Calculated properties

When BiCuSeO (#129) is calculated with DFT-PBEsol, the formation energy is -0.71 eV per atom. When the (110) surface of Na4H3F (P4/mmm) (9.5 Å film) is calculated with DFT-PBEsol, the distance between the film's outermost nuclei is 7.234 Å and the shortest distance between two atoms is 2.315 Å. We ran DFT-PBEsol on marcasite iron ditelluride (010) (6.2 Å film) (remark: doubtful) and found that its mean distance to the nearest neighbour is 2.461 Å, its distance between the film's outermost nuclei is 4.992 Å and its shortest distance between two atoms is 2.428 Å. When TaMoCN (11-20) (#187) (10.8 Å film) is calculated with DFT (LDA), the density of states within about 0.2 eV of the Fermi level is 0.463 states/eV per atom.